DFT results

gamma-AlTi (#123) (+2% uniaxial strain along [100], other dimensions held) was studied in PBEsol, where its lowest zone-center optical phonon frequency (negative if imaginary) equals 264.9 1/cm.
Within Stillinger-Weber (force field), wurtzite CdSe (P63mc) (+3% uniaxial strain along [11-20]) is found to have a lowest zone-center optical phonon frequency (negative if imaginary) of 72.81 1/cm.
Within PBEsol, rhombohedral Zn3CdSSe3 (#160) is found to have a lowest zone-center optical phonon frequency (negative if imaginary) of 54.71 1/cm.
Within r2SCAN, monoclinic HfGeO4 (#12) is found to have a lowest zone-center optical phonon frequency (negative if imaginary) of 79.60 1/cm, an average high-frequency dielectric constant of 3.672 and an isotropically averaged refractive index n(λ → ∞) of 1.916.
Within PBE, Cs2Sn2Cl3I3 (P-4m2) is found to have a lowest zone-center optical phonon frequency (negative if imaginary) of -125.0 1/cm.
Within PET-OMat-S (machine-learned potential), In2GaAl2Sb5 (Imm2) is found to have a lowest zone-center optical phonon frequency (negative if imaginary) of 37.93 1/cm.
Within LDA, Sn2ZrTiO4S2 (I4mm) is found to have a lowest zone-center optical phonon frequency (negative if imaginary) of 66.48 1/cm.
Within RPBE, trigonal ordered Ga0.5In0.5Sb (#156) is found to have a lowest zone-center optical phonon frequency (negative if imaginary) of 35.24 1/cm.
Within PBEsol, cubic HfSnO3 (#221) (at 3 GPa) is found to have a lowest zone-center optical phonon frequency (negative if imaginary) of -176.3 1/cm, an average high-frequency dielectric constant of 7.564, an isotropically averaged refractive index n(λ → ∞) of 2.750 and a birefringence Δn (ne − no) of 0.000.
Within SevenNet-l3i5 (machine-learned potential), orthorhombic Ni3CoFe2B6 (#38) is found to have a lowest zone-center optical phonon frequency (negative if imaginary) of 113.2 1/cm.
Within PET-OMat-S (machine-learned potential), monoclinic PdPtSi2 (#4) is found to have a lowest zone-center optical phonon frequency (negative if imaginary) of 44.38 1/cm.
rhombohedral InGaAsSb (#160) was studied in rev-vdW-DF2, where its lowest zone-center optical phonon frequency (negative if imaginary) equals 37.99 1/cm.